Crystal, Functional, Density of electronic states g(E) within roughly 0.2 eV on either side of the Fermi level [states/eV per atom], Fermi velocity averaged over the Fermi surface [10⁵ m/s]
zincblende TaC, WC, 0.360, 6.974